Crystal	Symmetry	System	Functional	Result
Ti<sub>2</sub>WO<sub>6</sub>	P-31m	-	harmonic phonons (r²SCAN+U, with PBEsol+U's Born charges)	lowest optical phonon at Γ (negative if imaginary) by r2SCAN+U 58 cm⁻¹; mean phonon frequency by r2SCAN+U 377 cm⁻¹; zero-point energy by r2SCAN+U 70.2 meV per atom; top of the phonon spectrum by r2SCAN+U 735 cm⁻¹; harmonic heat capacity per volume at 298 K by r2SCAN+U 2.91 MJ/(m³·K)
Li3Ti2O5	Immm	-	r²SCAN+U, harmonic	lowest optical phonon at Γ (negative if imaginary) by r2SCAN+U 128 cm⁻¹; highest phonon at Γ without the LO shift by r2SCAN+U 674 cm⁻¹; lowest phonon among the waves that double the cell (negative if imaginary) by r2SCAN+U -1626 cm⁻¹; most imaginary phonon (negative, or 0 if there is none) by r2SCAN+U -1922 cm⁻¹; top of the phonon spectrum by r2SCAN+U 1025 cm⁻¹
CaMnO<sub>3</sub>	Pnma	-	harmonic phonons (r²SCAN+U, with PBEsol+U's Born charges)	lowest optical phonon at Γ (negative if imaginary) by r2SCAN+U 152 cm⁻¹; highest phonon at Γ without the LO shift by r2SCAN+U 764 cm⁻¹; lowest phonon among the waves that double the cell (negative if imaginary) by r2SCAN+U 106 cm⁻¹; most imaginary phonon (negative, or 0 if there is none) by r2SCAN+U 0 cm⁻¹; top of the phonon spectrum by r2SCAN+U 772 cm⁻¹; mean phonon frequency by r2SCAN+U 367 cm⁻¹
Cu<sub>2</sub>Ta<sub>4</sub>O<sub>11</sub>	C2/c	-	r²SCAN+U, harmonic	lowest optical phonon at Γ (negative if imaginary) by r2SCAN+U 36 cm⁻¹; highest phonon at Γ without the LO shift by r2SCAN+U 906 cm⁻¹; lowest phonon among the waves that double the cell (negative if imaginary) by r2SCAN+U 14 cm⁻¹; most imaginary phonon (negative, or 0 if there is none) by r2SCAN+U -10 cm⁻¹; top of the phonon spectrum by r2SCAN+U 906 cm⁻¹
CuNi3O4	Cmmm	-	harmonic phonons (r²SCAN+U, with PBEsol+U's Born charges)	lowest optical phonon at Γ (negative if imaginary) by r2SCAN+U 158 cm⁻¹; highest phonon at Γ without the LO shift by r2SCAN+U 541 cm⁻¹; lowest phonon among the waves that double the cell (negative if imaginary) by r2SCAN+U 107 cm⁻¹; most imaginary phonon (negative, or 0 if there is none) by r2SCAN+U 0 cm⁻¹; top of the phonon spectrum by r2SCAN+U 558 cm⁻¹; mean phonon frequency by r2SCAN+U 314 cm⁻¹
Rb<sub>6</sub>MnInO<sub>6</sub>	P2<sub>1</sub>	-	harmonic phonons (r²SCAN+U, with PBEsol+U's Born charges)	lowest optical phonon at Γ (negative if imaginary) by r2SCAN+U 33 cm⁻¹; highest phonon at Γ without the LO shift by r2SCAN+U 610 cm⁻¹; lowest phonon among the waves that double the cell (negative if imaginary) by r2SCAN+U 21 cm⁻¹; most imaginary phonon (negative, or 0 if there is none) by r2SCAN+U 0 cm⁻¹; top of the phonon spectrum by r2SCAN+U 619 cm⁻¹; mean phonon frequency by r2SCAN+U 203 cm⁻¹
Sm<sub>2</sub>V<sub>2</sub>O<sub>7</sub>	Fd-3m	-	harmonic phonons (r²SCAN+U, with PBEsol+U's Born charges)	lowest optical phonon at Γ (negative if imaginary) by r2SCAN+U -413 cm⁻¹; highest phonon at Γ without the LO shift by r2SCAN+U 710 cm⁻¹; lowest phonon among the waves that double the cell (negative if imaginary) by r2SCAN+U -488 cm⁻¹; most imaginary phonon (negative, or 0 if there is none) by r2SCAN+U -488 cm⁻¹; top of the phonon spectrum by r2SCAN+U 727 cm⁻¹
CrMoF<sub>6</sub>	R-3	-	harmonic phonons (r²SCAN+U, with PBEsol+U's Born charges)	lowest optical phonon at Γ (negative if imaginary) by r2SCAN+U 140 cm⁻¹; mean phonon frequency by r2SCAN+U 313 cm⁻¹; zero-point energy by r2SCAN+U 58.2 meV per atom; top of the phonon spectrum by r2SCAN+U 673 cm⁻¹
Ag<sub>2</sub>Zn<sub>2</sub>Fe(PO<sub>4</sub>)<sub>3</sub>	Cc	element: Ag	harmonic phonons (r²SCAN+U, with PBEsol+U's Born charges)	lowest optical phonon at Γ (negative if imaginary) by r2SCAN+U 40 cm⁻¹; highest phonon at Γ without the LO shift by r2SCAN+U 1101 cm⁻¹; lowest phonon among the waves that double the cell (negative if imaginary) by r2SCAN+U 38 cm⁻¹; most imaginary phonon (negative, or 0 if there is none) by r2SCAN+U 0 cm⁻¹; top of the phonon spectrum by r2SCAN+U 1127 cm⁻¹; mean phonon frequency by r2SCAN+U 432 cm⁻¹
LiCuO<sub>2</sub>	R-3m	-	harmonic phonons (r²SCAN+U, with PBEsol+U's Born charges)	lowest optical phonon at Γ (negative if imaginary) by r2SCAN+U 248 cm⁻¹; highest phonon at Γ without the LO shift by r2SCAN+U 534 cm⁻¹; lowest phonon among the waves that double the cell (negative if imaginary) by r2SCAN+U 84 cm⁻¹; most imaginary phonon (negative, or 0 if there is none) by r2SCAN+U 0 cm⁻¹; top of the phonon spectrum by r2SCAN+U 584 cm⁻¹; mean phonon frequency by r2SCAN+U 361 cm⁻¹
GdV<sub>2</sub>O<sub>4</sub>	Fddd	-	harmonic phonons (r²SCAN+U, with PBEsol+U's Born charges)	lowest optical phonon at Γ (negative if imaginary) by r2SCAN+U 74 cm⁻¹; mean phonon frequency by r2SCAN+U 329 cm⁻¹; zero-point energy by r2SCAN+U 61.2 meV per atom; top of the phonon spectrum by r2SCAN+U 654 cm⁻¹; harmonic heat capacity per volume at 298 K by r2SCAN+U 2.86 MJ/(m³·K)
CuCo<sub>3</sub>O<sub>4</sub>	I4/mcm	-	harmonic phonons (r²SCAN+U, with PBEsol+U's Born charges)	lowest optical phonon at Γ (negative if imaginary) by r2SCAN+U 138 cm⁻¹; highest phonon at Γ without the LO shift by r2SCAN+U 530 cm⁻¹; lowest phonon among the waves that double the cell (negative if imaginary) by r2SCAN+U 98 cm⁻¹; most imaginary phonon (negative, or 0 if there is none) by r2SCAN+U 0 cm⁻¹; top of the phonon spectrum by r2SCAN+U 556 cm⁻¹; mean phonon frequency by r2SCAN+U 295 cm⁻¹